We ran r2SCAN on YSc<sub>2</sub> intermetallic (space group Cmcm) and found that its lightness (L*) is 79, its colour parameter a* is 1, its b* value is -3 and its C*<sub>ab</sub> is 3.

When In2Se3 (space group R-3c) is calculated with r²SCAN+rVV10, the lightness (L*) is 67, the colour parameter a* is -3, the b* value is -5 and the C*<sub>ab</sub> is 6.

We ran r2SCAN on Fe<sub>2</sub>Rh<sub>5</sub>Cu intermetallic (space group I4/mmm) and found that its lightness (L*) is 88, its colour parameter a* is -1, its b* value is 2 and its C*<sub>ab</sub> is 2.

When Ba2Sr3Al9 (space group R-3m) is calculated with r2SCAN, the lightness (L*) is 79, the colour parameter a* is -2, the b* value is -2 and the C*<sub>ab</sub> is 3.

We ran r2SCAN on Y<sub>2</sub>Pt<sub>4</sub>InAl intermetallic (space group P-3m1) and found that its lightness (L*) is 76, its colour parameter a* is 3, its b* value is 7 and its C*<sub>ab</sub> is 7.

We ran r2SCAN on tungsten molybdenum manganese boride (WMo<sub>2</sub>MnB<sub>4</sub>) (space group Amm2) and found that its lightness (L*) is 80, its colour parameter a* is -1, its b* value is 5 and its C*<sub>ab</sub> is 5.

We ran r2SCAN on AuZn8 (space group I4/mmm) and found that its lightness (L*) is 95, its colour parameter a* is -2, its b* value is 6 and its C*<sub>ab</sub> is 6.

We ran r²SCAN+rVV10 on As1 Ir1 Te4 (space group P2/m) and found that its lightness (L*) is 82, its colour parameter a* is -1, its b* value is -3 and its C*<sub>ab</sub> is 3.

When tantalum germanide (Ta<sub>5</sub>Ge<sub>3</sub>) (space group I4/mcm) is calculated with r2SCAN, the lightness (L*) is 76, the colour parameter a* is -1, the b* value is 4 and the C*<sub>ab</sub> is 4.

When molybdenum aluminum germanide (MoAlGe) (space group P3<sub>2</sub>12) is calculated with r2SCAN, the lightness (L*) is 73, the colour parameter a* is 1, the b* value is -1 and the C*<sub>ab</sub> is 2.

When Mg3Pd7P2 (space group Cmmm) is calculated with r2SCAN, the lightness (L*) is 83, the colour parameter a* is 0.00, the b* value is 5 and the C*<sub>ab</sub> is 5.

We ran r2SCAN on calcium niobium oxide (CaNb<sub>4</sub>O<sub>6</sub>) (space group P4/mmm) and found that its lightness (L*) is 72, its colour parameter a* is -6, its b* value is 13 and its C*<sub>ab</sub> is 14.

When EuNi2P2 (space group I4/mmm) is calculated with r2SCAN, the lightness (L*) is 74, the colour parameter a* is -1, the b* value is 3 and the C*<sub>ab</sub> is 3.

We ran r2SCAN on Rh<sub>5</sub>BeGa<sub>4</sub> intermetallic (space group P4/mmm) and found that its lightness (L*) is 74, its colour parameter a* is 0.00, its b* value is -1 and its C*<sub>ab</sub> is 1.

We ran r²SCAN+rVV10 on SrLa2AlO (space group P4/mmm) and found that its lightness (L*) is 79, its colour parameter a* is 1, its b* value is 4 and its C*<sub>ab</sub> is 4.

We ran r2SCAN on B1 Ge1 La2 Pd6 (space group R-3m) and found that its lightness (L*) is 75, its colour parameter a* is -1, its b* value is 6 and its C*<sub>ab</sub> is 6.